Computed values

[r2SCAN+rVV10] Ir4RhLi5 (P-6m2): largest minus smallest principal plasma frequency = 8.69 eV